Simulation summary

PBE gives PbRuO3 (space group Pm-3m) a mean atomic volume of 12.7 Å^3/atom.